{"compound": "reactant complex of the gas-phase ligand exchange ScCp3 + AlH3 → ScHCp2 + AlH2Cp", "system": "calculated as a singlet", "method": "r2SCAN-D4//ωB97X-D3(BJ)", "remark": "not checked against measurements", "enthalpy at 298 K with respect to the infinitely separated reactants [kJ/mol]": -72.1}
{"compound": "intermediate complex in the gas-phase oxidative addition reaction of Co(CH2CHCH2)(CO)2 with H2 yielding CoH2(CH2CHCH2)(CO)2", "system": "singlet, both breaking and forming bonds present", "method": "ωB97M-V//ωB97X-D3(BJ)", "remark": "not checked against measurements", "enthalpy at 298 K with respect to the infinitely separated reactants [kJ/mol]": -1.6}
{"compound": "product complex of the gas-phase reaction CoCp2 + Si(NH2)4 → Co(NHSi(NH2)3)Cp + CpH", "system": "doublet; second reactant: a molecular model of an amino group; surface modeled: silicon nitride", "method": "PW6B95-D3(BJ)//ωB97X-D3(BJ)", "remark": "not checked against measurements", "enthalpy at 298 K with respect to the infinitely separated reactants [kJ/mol]": 62.3}
{"compound": "intermediate formed when HfF4 undergoes gas-phase ligand exchange with Al(CH3)2Cl to yield HfClF3 and Al(CH3)2F", "system": "singlet, both breaking and forming bonds present", "method": "PBE0-D3(BJ)//ωB97X-D3(BJ)", "remark": "not checked against measurements", "enthalpy at 298 K with respect to the infinitely separated reactants [kJ/mol]": -107.0}